Calculated properties

Formula, Symmetry, System, Functional, Remark, Energy of substitution [eV]
W4SeTe7, Pm, "Fe substituting for W (site 1 of 4), 1 in 8", r²SCAN, doubtful: it includes the strain energy of another functional's geometry, 1.4
GeMg2O6Sn, No. 146, "antimony replacing tin (Sb(Sn)), 1 in every 4 substituted", PBE, -, 1.5
AlAs5Ga5P, No. 6, "zinc replacing gallium (Zn(Ga)) (site 1 of 5), 1 in every 10 substituted", PBE, doubtful, 0.7
ZnGeP2, P-4m2, "Si substituting for P, 1 in 16", LDA, -, 1.3